Simulation summary

AgTi in Pmma, orthorhombic, +2.4% biaxial strain in the (010) plane
functional: hybrid DFT (HSE06)
remark: without LO-TO splitting
highest zone-center phonon: 196 cm-1

monoclinic TiNi, +2% uniaxial strain along [100]
functional: DFT (r2SCAN)
remark: without LO-TO splitting
highest zone-center phonon: 259 cm-1